According to PBEsol+D3, AlGa₃P₄ (space group P1̄, no. 2) has a calculated widest gap in the density of states around E_F of 0.643 eV and a calculated highest occupied to lowest unoccupied eigenvalue gap of 0.643 eV. According to HSE06 hybrid DFT, As substituting for Si in Ti5Si2Bi (space group Fmmm) (1 in 8) has a ΔE_sub of -0.57 eV. At the r2SCAN+SOC level, a Ru_Si center in Hf₅Si₃ (space group P6₃/mcm, no. 193) (site fraction 1/12) (remark: doubtful: it includes the strain energy of another functional's geometry) shows a ΔE_sub of 1.57 eV. At the DFT (PBEsol) level, the (112̄0) Ni₂PdCo surface (space group R3m, no. 160) (film thickness 5.1 Å) shows a γ_surf of 2.33 J/m^2. At the HSE06 hybrid DFT level, the (110) surface of In2AsSb (space group Pmc21) (11.6 Å film) shows an electron affinity of 3.96 eV. According to DFT-LDA, an isolated sheet of Hf₂SSe₃ (space group Pmn2₁, no. 31) (layer number N = 1) (remark: doubtful: it includes the strain energy of another functional's geometry) has a formation energy from the elements of -1.37 eV per atom. According to r2SCAN meta-GGA, Ru₂O₅ (space group C2/m, no. 12) has an electronic DOS in a window of about ±0.4 eV centered on the Fermi energy of 0.446 states/eV per atom. According to HSE06+D3(BJ), a P_Te center (site 3 of 3) in Pt₂HfSe₃Te₃ (space group Cm, no. 8) (site fraction 1/12) has a calculated highest occupied to lowest unoccupied eigenvalue gap of 0.000 eV and a calculated widest gap in the density of states around E_F of 0.203 eV. At the HSE06 hybrid DFT level, a Zn_Nb center in A15 InNb₃ (site fraction 1/24) (remark: doubtful: it includes the strain energy of another functional's geometry) shows a ΔE_sub of -0.27 eV. At the MS-B86bl level, an Al_Ti⁰ center in AlPt₂Ti (space group P4/mmm, no. 123) ((001)-oriented, in-plane biaxial strain of -1%, supercell size 48 atoms) shows an electronic DOS in a window of about ±0.4 eV centered on the Fermi energy of 0.625 states/eV per atom. At the HSE06 hybrid DFT level, Si substituting for As (next to 4 Al) in GaAl2As3 (space group P63mc) (1 in 24) (remark: doubtful: a missing or small moment may come from starting with too little spin, or none) shows a total spin moment m_s of the cell of 0.000 Bohr magnetons and a largest atomic spin magnetic moment of 0.000 Bohr magnetons. At the DFT (PBEsol) level, a V_Ga⁰ center in GaCu₂RuSc₄ (space group R3̄m, no. 166) (32-atom supercell, referenced to the pure elements) shows an E_form of 2.16 eV. According to DFT (PBEsol), the (100) surface of Hg5S2Se2Te (space group I-4m2) (8.7 Å film) has a valence band maximum below the vacuum level of 5.11 eV. According to rev-vdW-DF2, a neutral Cu vacancy in IrCu2Al3 (space group P4/mmm) (24-atom cell) has an electronic DOS in a window of about ±0.4 eV centered on the Fermi energy of 0.319 states/eV per atom. At the HSE06 hybrid DFT level, the (110) surface of HfZrGa2 (space group I41md) (6.8 Å film) (remark: doubtful: it includes the strain energy of another functional's geometry) shows a γ_surf of 1.79 J/m^2. At the r2SCAN+D3(BJ)-ATM+SOC level, the (112̄0) PdSrSb surface (space group P6̄m2, no. 187) (film thickness 6.8 Å) shows an electronic DOS in a window of about ±0.2 eV centered on the Fermi energy of 0.838 states/eV per atom. At the WC level, Mo₈W₃Ta (space group Immm, no. 71) shows an electronic DOS in a window of about ±0.4 eV centered on the Fermi energy of 0.546 states/eV per atom. At the SG4 level, BaSrGe3 (space group Cmcm) (remark: doubtful: it includes the strain energy of another functional's geometry) shows a formation energy from the elements of -0.58 eV per atom. At the DFT (PBEsol) level, a (110) slab of MoVTa₄ (ca. 9 Å thick, outermost vanadium exchanged for titanium) shows a work function Φ of 4.76 eV. According to HSE06 hybrid DFT, In6Al5GeP10Sb2 (space group P3m1) (middle pair) (remark: doubtful: it includes the strain energy of another functional's geometry) has a pair binding energy (negative = bound) of 0.062 eV. According to HSE06+D3(BJ), a sheet of NbMoS2Se2 (space group C2/m) (1 layer) (remark: doubtful: it includes the strain energy of another functional's geometry) has a formation energy from the elements of -0.83 eV per atom. At the PET-OMat-S+D3(BJ) (machine-learned potential) level, a sheet of SnTeS4 (space group P2/m) (1 layer) shows a cleavage energy of 0.32 J/m^2. According to HLE17, the (0 0 1) TiHf₂O₆ surface (space group P4₂/mnm, no. 136) (film thickness 4.7 Å) has an electron affinity of 3.19 eV. At the r2SCAN meta-GGA level, SnSc₆GeS₄ (space group C2/m, no. 12) shows a calculated bandgap energy of 0.00 eV. At the optB88-vdW level, a V_Rh⁰ center (12-fold site) in Sn₃Rh₉Y₃Si₂ (space group P6̄2m, no. 189) (supercell size: 34 atoms) shows an electronic DOS in a window of about ±0.4 eV centered on the Fermi energy of 0.345 states/eV per atom. At the DFT-LDA level, the (1 0 0) AlAg₂BO₄ surface (space group I4̄, no. 82) (film thickness 12.0 Å) shows an electron affinity of 4.97 eV. At the DFT-LDA level, a neutral Mg vacancy in BaMg2AgIn (space group I4mm) (45-atom cell, from the pure elements) (remark: doubtful: it includes the strain energy of another functional's geometry) shows an E_form of 1.46 eV. At the vdW-DF2 level, the (112̄0) AuSrP surface (space group P6̄m2, no. 187) (film thickness 8.5 Å) shows an electron affinity of 2.94 eV. At the HSE06 hybrid DFT level, the (1 1 0) chalcopyrite GaInSb₂ surface (film thickness 13.4 Å) shows a valence band maximum below the vacuum level of 4.86 eV. According to r2SCAN meta-GGA, an isolated sheet of Rh₂BaF₁₂ (space group P1̄, no. 2) (number of layers: 2) has a valence band maximum below the vacuum level of 8.87 eV. According to vdW-DF-C09, Ti₂AgLi₃Cs₄Te₈ (space group C2, no. 5) (remark: doubtful: it includes the strain energy of another functional's geometry) has a ΔE_mix vs. C222 Cs₂Li₂TiTe₄ and C222 Cs₂Ag₂TiTe₄ of 0.504 meV/atom. According to OFR2, AgIrMo₅Ti (space group Pmm2, no. 25) has an electronic DOS in a window of about ±0.4 eV centered on the Fermi energy of 0.986 states/eV per atom.